Computed values

[DFT (PBE)] RbNbBr3 (P63/mmc): net magnetization = 0.00 μB per atom